Calculated properties

compound, symmetry, case, theory, computed widest gap in the density of states around EF [eV], computed highest occupied to lowest unoccupied eigenvalue gap [eV]
Ga6NP3As2, No. 1, "neutral Vac_As (site 1 of 2), 24 atoms per supercell", hybrid DFT (HSE06), 0.346, 0.000